First-principles data

At the GGA-PBEsol level, RuGe2 (#64) shows a formation enthalpy of -0.1 eV per atom.